crystal  space group  method  maximum local magnetic moment [Bohr magnetons]  Js [T]  energy change from FM to the most stable non-FM ordering [meV per magnetic atom]
orthorhombic TiGeMoO6  #31  r2SCAN+U  1.04  0.00  -59